Compound	Symmetry	Theory	Remark	top zone-centre optical mode [cm-1]
MoB	I41/amd, #141	r²SCAN	without LO-TO splitting	667
CsSn2Cl5	I4/mcm, #140	r2SCAN+rVV10	has imaginary modes; without LO-TO splitting	258
LiH2PO4	Pna21, #33	r²SCAN	without LO-TO splitting	3252
ZnNiF4	P-1, #2	r2SCAN+U	without LO-TO splitting	559